DFT results

With r2SCAN+rVV10, we obtain for Sn6SeS5 [No. 12] a mean Bader basin volume V_Bader of Sn of 22.2 Å3, a mean Bader basin volume V_Bader of Se of 29.1 Å3 and a mean Bader basin volume V_Bader of S of 26.4 Å3.

With r²SCAN, we obtain for HfZrRuIr [No. 216] a mean Bader basin volume V_Bader of Hf of 12.9 Å3, a mean Bader basin volume V_Bader of Zr of 12.6 Å3, a mean Bader basin volume V_Bader of Ru of 20.4 Å3 and a mean Bader basin volume V_Bader of Ir of 23.8 Å3.